DFT results

According to DD-PBE0 on r²SCAN geometries, an Zn atom inserted into amorphous Zr₂Al₂O₇ (in the 0 charge state, mean over the most stable site of each cell) (remark: not checked against measurements; a learned potential made the glass; charge or spin leaves the guest in some cells) has an insertion energy relative to an isolated Zn atom of 1.04 eV.
According to optB86b-vdW on r²SCAN geometries, In on Pd's site in Pd2Si (P-62m) (the lowest of the inequivalent sites, rich limits set by the pure elements or spontaneous vacancies, ignoring other compounds) (remark: not checked against measurements) has a solution energy of In under Pd-rich conditions, relative to bulk In of 1.26 eV and a solution energy of In under Si-rich conditions, relative to bulk In of 0.25 eV.
According to r2SCAN meta-GGA, a substitutional Li impurity at the Si site in Mo₃Si (Pm3̄n) (remark: not checked against measurements) has a solution energy of Li relative to bulk Li and bulk Si of 2.11 eV.
At the r2SCAN meta-GGA level, Ti on Ru's site in Ru2Al3 (I4/mmm) (rich limits set by the pure elements or spontaneous vacancies, ignoring other compounds) (remark: not checked against measurements) shows a solution energy of Ti under Ru-rich conditions, relative to bulk Ti of 0.99 eV and a solution energy of Ti under Al-rich conditions, relative to bulk Ti of -0.92 eV.